Computed values

TiAl2 [Cmmm], +4.5% shear strain between [001] and [010]; v2-sregTM; density of states within about 0.2 eV of the Fermi energy: 0.439 states/eV per atom
Mg4Sn3 [Immm], +5.4% shear strain between [100] and [010]; PBEsol; density of states within about 0.2 eV of the Fermi energy: 0.404 states/eV per atom; ΔE vs. the undeformed cell: 2.881 meV per atom; shear component of the stress tensor: 0.767 GPa